Q: What does a mean-field microkinetic model on RPBE//rev-vdW-DF2 (worse than guessing on published processes) give for thermal ALD of Mo on Mo(110) using bis(ethylbenzene)molybdenum followed by (CH3)3CNH2 (doses: 10 Pa for 2 s then 100 Pa for 10 s, with 5 s purges, PhEt: ethylbenzene) (remark: this model missed its lab check; the model has no sink for the precursor's carbon, so any that stays limits growth; no growth of Mo, with solid Mo2C favoured; that may be false, as this functional puts deposition too far uphill)?
A: The net areal density of Mo atoms added per cycle at 200 °C is 0.00 atoms/nm², the net areal density of Mo atoms added per cycle at 300 °C is 0.00 atoms/nm² and the net areal density of Mo atoms added per cycle at 400 °C is 0.00 atoms/nm².

Q: What does a mean-field microkinetic model on r²SCAN+rVV10//rev-vdW-DF2 (worse than guessing on published processes) give for thermal AB-cycle ALD of Mo3Si (A = MoBr4, B = SiH3CH3) on Si-terminated Mo3Si(110) (doses: 10 Pa for 2 s then 100 Pa for 10 s, with 5 s purges) (remark: this model missed its lab check; growth from the precursor alone may be false; saturation is unsure, as dense layers rebuild the surface; no growth of Mo3Si, with solid C favoured; that may be false, as this functional puts deposition too far uphill; the outcome rests on a by-product's vapour pressure, which is very unsure)?
A: The net areal density of Mo atoms added per cycle at 400 °C is 0.00 atoms/nm² and the net areal density of Si atoms added per cycle at 400 °C is 0.00 atoms/nm².

Q: What does a mean-field microkinetic model on rev-vdW-DF2 (worse than guessing on published processes) give for thermal ALD of MoSi2 on Si-terminated tetragonal MoSi2(112) from MoH2Cp2, then Si3H8 (doses: 10 Pa for 2 s then 100 Pa for 10 s, with 5 s purges) (remark: this model missed its lab check; growth from the precursor alone may be false; the model has no sink for the precursor's carbon, so any that stays limits growth; saturation is unsure, as dense layers rebuild the surface; no growth of MoSi2, with solid SiC favoured; that may be false, as this functional puts deposition too far uphill)?
A: The net areal density of Mo atoms added per cycle at 100 °C is 0.00 atoms/nm², the net areal density of Si atoms added per cycle at 100 °C is 0.00 atoms/nm², the net areal density of Mo atoms added per cycle at 200 °C is 0.00 atoms/nm², the net areal density of Si atoms added per cycle at 200 °C is 0.00 atoms/nm², the net areal density of Mo atoms added per cycle at 300 °C is 0.00 atoms/nm² and the net areal density of Si atoms added per cycle at 300 °C is 0.00 atoms/nm².